r²SCAN predicts that the 13 O atoms (those within 4 Å of the defect) at interstitial H (charge -1; as H on metal; nearest metals Ga at 1.7 Å, In at 2.3 Å, Ga at 2.9 Å, Ga at 3.2 Å and In at 3.3 Å) in amorphous oxide of In and Ga in the atomic ratio 3:1 (remark: not checked against measurements; a learned potential made the glass; usually not the lowest form at this charge; without the cell's charged background, about 0.2 eV higher per unit of positive charge) has a mean initial-state ΔEB(O 1s) relative to the same atoms with no defect of -0.13 eV.